First-principles data

Formula  Space group  System  Method  Remark  Result
A15 SnV₃  -  (001)-plane biaxial strain: -0.5%  MS1  -  density of electronic states g(E) within roughly 0.2 eV on either side of the Fermi level 1.380 states/eV per atom; strain energy 1.060 meV/atom; average in-plane stress (tensile positive) -1.707 GPa
CdRh₂Zn  Fm3̄m  -  HISS  -  density of electronic states g(E) within roughly 0.2 eV on either side of the Fermi level 0.408 states/eV per atom; G_Hill 65.61 GPa; Young's modulus (Voigt–Reuss–Hill average) 174.5 GPa; elastic constant C11 224.2 GPa; elastic constant C12 144.6 GPa; elastic constant C44 91.75 GPa
Cl₆PbRh  R3̄m  fixed BaRhCl₆ cell  AM05  -  density of electronic states g(E) within roughly 0.2 eV on either side of the Fermi level 0.858 states/eV per atom; spin polarization near the Fermi level -28.49 %; largest single-site spin moment (m_max) 0.385 μB
GaInSb₂  C222  -  PBEsol  -  density of electronic states g(E) within roughly 0.2 eV on either side of the Fermi level 0.379 states/eV per atom; mean magnitude of the group velocity on the Fermi surface 10.96 10⁵ m/s
LaNiRuSn₂  I4̄m2  -  BLYP  -  density of electronic states g(E) within roughly 0.2 eV on either side of the Fermi level 0.857 states/eV per atom
AlCo₂Ti₂  Immm  -  r2SCAN  -  density of electronic states g(E) within roughly 0.2 eV on either side of the Fermi level 0.594 states/eV per atom
CHfSbTi  P6₃mc  -  HISS+SOC  -  density of electronic states g(E) within roughly 0.2 eV on either side of the Fermi level 0.423 states/eV per atom
CaCd₂Sr  Fm3̄m  -  r2SCAN  -  density of electronic states g(E) within roughly 0.2 eV on either side of the Fermi level 0.655 states/eV per atom; mean magnitude of the group velocity on the Fermi surface 6.750 10⁵ m/s; direction-averaged ω_p 5.435 eV; orientationally averaged ρλ figure of merit 12.71 10⁻¹⁶ Ω m²
CHf₂N₄W₃  P3m1  -  PBEsol  -  density of electronic states g(E) within roughly 0.2 eV on either side of the Fermi level 0.346 states/eV per atom; G_Hill 213.2 GPa; Young's modulus (Voigt–Reuss–Hill average) 528.1 GPa; elastic constant C11 621.1 GPa; elastic constant C12 187.0 GPa; elastic constant C13 170.6 GPa
N₄TiVZr₂  I4/mmm  -  r2SCAN  not the ground state; doubtful  density of electronic states g(E) within roughly 0.2 eV on either side of the Fermi level 0.251 states/eV per atom; spin polarization near the Fermi level -23.09 %; largest single-site spin moment (m_max) 2.073 μB
GaMg₃  Pm3̄m  -  PBEsol  -  density of electronic states g(E) within roughly 0.2 eV on either side of the Fermi level 0.388 states/eV per atom; mean magnitude of the group velocity on the Fermi surface 10.33 10⁵ m/s; G_Hill 23.50 GPa; Young's modulus (Voigt–Reuss–Hill average) 60.02 GPa; elastic constant C11 70.83 GPa; elastic constant C12 31.93 GPa
CoInMoRh₅  Pmmm  -  HSEsol  -  density of electronic states g(E) within roughly 0.2 eV on either side of the Fermi level 0.462 states/eV per atom; spin polarization near the Fermi level 12.07 %; largest single-site spin moment (m_max) 2.248 μB